Calculated properties

Co1 Cu1 Te6 (R-3) / DFT-HSE06 / theoretical energy band gap: 0.00 eV
Ag1 Bi2 Zr6 (P-62m) / DFT-r2SCAN / DOS at the Fermi level: 0.76 per eV per atom
K4PoSe (P4/mmm) / r²SCAN with spin–orbit coupling / hole-band spin splitting: 0.00 meV / valence-band linear Rashba/Dresselhaus spin-splitting coefficient: 0.00 eV Å / conduction-band spin splitting: 0.00 meV / conduction-band spin-splitting coefficient α: 0.00 eV Å
Au1 Ge1 Te3 Y1 (Cmcm) / r²SCAN+rVV10 / ε2^inter(0.5 eV): 0.56 / ε2^inter(0.75 eV): 1.2 / ε2^inter(1 eV): 2.0 / ε2^inter(1.25 eV): 4.7 / ε2^inter(1.5 eV): 5.8 / ε2^inter(2 eV): 17
As2 Ge1 Sc4 Se1 (P2/m) / DFT-r2SCAN / As 4s orbital occupancy per atom: 1.6 / centre of gravity of the occupied As 4s states with respect to the Fermi energy: -10.93 eV / As 4p orbital occupancy per atom: 4.1 / centre of gravity of the occupied As 4p states with respect to the Fermi energy: -2.79 eV / Se 4p orbital occupancy per atom: 4.8 / centre of gravity of the occupied Se 4p states with respect to the Fermi energy: -4.34 eV
Ag2 Au4 Zn5 (C2/m) / DFT-r2SCAN / cell volume per atom: 16.7 Å³/atom
Cl6 Fe1 Tl1 Y1 (C2) / DFT-HSE06 / theoretical energy band gap: 3.77 eV
Ba2 Cu1 Sn2 Zn1 (P-6m2) / DFT-r2SCAN / single-crystal elastic constant C11: 80.4 GPa / single-crystal elastic constant C12: 36.6 GPa / single-crystal elastic constant C13: 19.0 GPa / single-crystal elastic constant C33: 66.6 GPa / single-crystal elastic constant C44: 24.7 GPa
Ca8AgAu2 (Cm) / DFT-r2SCAN / ρλ product along the least favorable axis: 29.5 ×10⁻¹⁶ Ω m²
Ac1 O8 P2 Tl1 (R-3) / DFT-HSE06 / theoretical energy band gap: 4.54 eV
Mo2 Pt5 Rh1 (Amm2) / DFT-r2SCAN / real dielectric function ε1(633 nm): 3.3 / Im(ε) at 633 nm: 39
Gd1 O4 Rb5 (Pmmn) / r²SCAN+rVV10 / hole effective mass along [100]: 2.6 mₑ / mh* along c: 8.4 mₑ / mh* (∥ b): 9.8 mₑ